{"formula": "ScBN2", "sg": "C2/m", "xc": "DFT-LDA", "atomic volume [Å³ per atom]": 9}
{"formula": "ordered NbTe0.75S0.25Se", "case": "free-standing 2D crystal, uniaxial strain of +3.2% parallel to the shortest primitive vector", "xc": "DFT-LDA", "strain energy [meV per atom]": 6.862, "uniaxial stress (tension positive) [N/m]": 2.172}